First-principles data

RbNbO3 in P4mm, self-trapped hole; DFT (r2SCAN); E_ST 0.35 eV; energy level above the valence band maximum 1.32 eV; distortion energy E_dist 0.97 eV